Calculated properties

Crystal	Case	Theory	Remark	Result
SiGe (F-43m) with Se replacing 3.12% of the Si atoms (7.3×10²⁰ cm⁻³)	periodically doped ordered alloy, neutral dopants in the -43m-symmetric configuration, cell held at the pristine r2SCAN size and shape, no spin-orbit interaction	LAK on r2SCAN geometries	not checked against measurements; its carriers are neither clearly free nor bound; the conduction band edge is ill-defined	conduction band edge shift ΔE_c on doping (lowest split level) -0.314 eV; CB-edge spectral weight in the lowest split level 34 %; ΔE of the second-lowest split CBM level (doped minus undoped) -0.016 eV; spectral weight of the first excited sublevel of the split conduction band minimum (CBM) 34 %; shift of the third-lowest component of the split CBM relative to the undoped CBM 0.179 eV; weight of the third-lowest level split from the CBM 31 %
AlAs (F-43m) with O on 3.12% of the As sites (6.8×10²⁰ cm⁻³)	periodic array of neutral dopants, at the undoped r2SCAN lattice, site symmetry 3m, no spin-orbit coupling	LAK on r2SCAN geometries	not checked against measurements	change in energy on doping of the lowest minority-spin level arising from the splitting of the conduction band edge -0.481 eV; minority-spin CB edge spectral weight in the lowest split component 8 %; energy shift on doping of the second-lowest component of the split conduction band minimum in the minority-spin channel 0.020 eV; spectral weight of the second-lowest CBM-derived level (minority spin) 65 %; energy shift with doping of the third-lowest level split from the conduction band edge (minority spin) 0.206 eV; third-lowest split CB-edge level spectral weight, minority spin 24 %
silicon (space group Fd-3m) substitutionally doped with titanium to 7.7×10²⁰ atoms/cm³ (1.56 atomic percent)	without spin-orbit coupling, periodic arrangement of neutral dopant atoms, undoped bulk r2SCAN cell dimensions	TASK on r2SCAN geometries	not checked against measurements	conduction band edge shift ΔE_c on doping (lowest split level) -0.130 eV; CB-edge spectral weight in the lowest split level 57 %; ΔE of the second-lowest split CBM level (doped minus undoped) 0.167 eV; spectral weight of the first excited sublevel of the split conduction band minimum (CBM) 18 %; shift of the third-lowest component of the split CBM relative to the undoped CBM 0.343 eV; weight of the third-lowest level split from the CBM 13 %
4H-SiC (P63mc) doped with zinc to 1.3×10²¹ cm⁻³ (2.78% of the silicon sites)	r2SCAN cell dimensions of the dopant-free crystal, periodic neutral dopants, h site 4-fold coordinated by C, local point group 3m, spin-orbit effects excluded	LAK on r2SCAN geometries	not checked against measurements; another form is close in energy, and other methods may prefer it	change in energy on doping of the lowest minority-spin level arising from the splitting of the conduction band edge 0.078 eV; minority-spin CB edge spectral weight in the lowest split component 76 %; energy shift on doping of the second-lowest component of the split conduction band minimum in the minority-spin channel 0.321 eV; spectral weight of the second-lowest CBM-derived level (minority spin) 21 %